DFT results

Formula & Case & Functional & Remark & net areal density of Pt atoms added per cycle at 400 °C [atoms/nm²] & net areal density of Si atoms added per cycle at 400 °C [atoms/nm²] \\
\hline
two-step thermal ALD of PtSi on the Si termination of PtSi(011) (axis convention b < a < c) with the PtF$_6$ half-cycle followed by the SiH$_3$Cl half-cycle & doses: 10 Pa for 2 s then 100 Pa for 10 s, with 5 s purges & a mean-field microkinetic model on optB88-vdW//rev-vdW-DF2 (worse than guessing on published processes) & this model missed its lab check; some by-products' volatility is assumed; saturation is unsure, as dense layers rebuild the surface; self-limited growth, off the film's composition & 0.66 & 0.33 \\